We ran r2SCAN+rVV10 on the reaction Si-H + HF → Si-F + H2 of one molecule with one Si-H bond in hydrogenated amorphous silicon carbonitride (a-SiCN:H, 39 at.% H, Si₃₆N₂₂C₂₈H₅₄ cell) (at one 1.49 Å bond picked for a low transition state, with the attacked Si bonded to 1 H, 2 N and 1 C, and the leaving H to 1 Si, in the product) (remark: the glass is a bond-switching model) and found that its d(Si–F) between the attacked atom and the F from the molecule is 1.62 Å.
We ran r2SCAN+rVV10 on the reaction Si-CH3 + HF → Si-F + CH4 of one molecule with one Si-CH3 bond in porous organosilicate glass (SiCOH) with two methyl groups to three Si (modelled as Si27C18O45H54) (at one 1.84 Å bond picked for a low transition state, with the attacked Si bonded to O at 1.62, O at 1.62, O at 1.63 and C at 1.84 Å, and the leaving C to H at 1.09, H at 1.09, H at 1.10 and Si at 1.84 Å at angles of 110°, 111° and 111° to the bond, in the product) (remark: the glass is a bond-switching model) and found that its d(Si–F) between the attacked atom and the F from the molecule is 1.59 Å.
We ran r2SCAN+rVV10 on the reaction Si-OH + HF → Si-F + H2O of one molecule with one Si-OH bond in amorphous SiO₂ with one OH group per six Si atoms (Si₃₆O₇₅H₆ model) (at one 1.61 Å bond picked as typical, with the attacked Si bonded to 4 O, and the leaving O to 1 H and 1 Si at an angle of 127° to the bond, in the product) (remark: the glass is a bond-switching model) and found that its d(Si–F) between the attacked atom and the F from the molecule is 1.59 Å.
We ran r2SCAN+rVV10 on the reaction Si-H + HF → Si-F + H2 of one molecule with one Si-H bond in hydrogenated amorphous silicon nitride (SiN:H) with 20% H (modelled as Si44N62H26) (at one 1.47 Å bond picked as typical, with the attacked Si bonded to H at 1.47, N at 1.72, N at 1.75 and N at 1.85 Å, and the leaving H to 1 Si, in the product) (remark: the glass is a bond-switching model) and found that its d(Si–F) between the attacked atom and the F from the molecule is 1.59 Å.